Computed values

crystal & space group & theory & result \\
\hline
Au₂O(SeO₃)₂ & Pba2, No. 32 & r2SCAN+rVV10 & formation enthalpy -0.5 eV per atom \\
barium manganate(V) (Ba₃Mn₂O₈) & R3̄m, No. 166 & HSE06 hybrid DFT & max. atomic moment 1.52 μ_B; magnetization 0.00 T; energy change from FM to the most stable non-FM ordering -2 meV per magnetic atom \\